Task: estimate the PBEsol result for a Mo-for-In substitution in InPd3 (Pm-3m, #221) (substituted fraction x = 1/8).
Answer: N(E) within ~0.4 eV of E_F 0.618 states/eV per atom

Q: What does r2SCAN+SOC give for SnAu2Ba (R-3m, #166)?
A: The N(E) within ~0.4 eV of E_F is 0.441 states/eV per atom.

Task: estimate the LDA result for Pd3NiY4Si2 (Cm, #8).
Answer: N(E) within ~0.4 eV of E_F 0.667 states/eV per atom

Task: estimate the HSE06 result for a neutral Nb-site vacancy (site 1 of 2) in AlIrMo4Nb2 (Pm, #6) (supercell of 32 atoms).
Answer: N(E) within ~0.4 eV of E_F 0.710 states/eV per atom

Task: estimate the HSE06+D3(BJ) result for TaNb2WSe8 (Pmm2).
Answer: N(E) within ~0.4 eV of E_F 0.410 states/eV per atom

Q: What does r2SCAN give for half-Heusler BiPdDy?
A: The N(E) within ~0.4 eV of E_F is 1.478 states/eV per atom, the spin polarisation in the vicinity of the Fermi level is -89.07 % and the largest local magnetic moment (spin contribution) is 4.816 Bohr magnetons.

Q: What does PBEsol give for a neutral Sc-site vacancy (site 2 of 2) in Sc4GeC2Bi (P-6m2, #187) (supercell of 32 atoms)?
A: The N(E) within ~0.4 eV of E_F is 0.352 states/eV per atom.

Task: estimate the r2SCAN result for Ga substituting for Sn (site 1 of 2) in TiPt12Sn3 (P4/mmm) (1 in 6).
Answer: N(E) within ~0.4 eV of E_F 0.362 states/eV per atom

Q: What does HSE06 give for SrPd3Si (C2/m)?
A: The N(E) within ~0.4 eV of E_F is 0.303 states/eV per atom.

Q: What does r2SCAN give for IrV2Ti (F-43m, #216)?
A: The N(E) within ~0.4 eV of E_F is 0.825 states/eV per atom.

Q: What does HSE06 give for beta-SnLi (I4_1/amd, #141)?
A: The N(E) within ~0.4 eV of E_F is 0.222 states/eV per atom.

Q: What does r2SCAN give for N substituting for C in Hf3AlC (Cmcm) (1 in 6)?
A: The N(E) within ~0.4 eV of E_F is 0.490 states/eV per atom.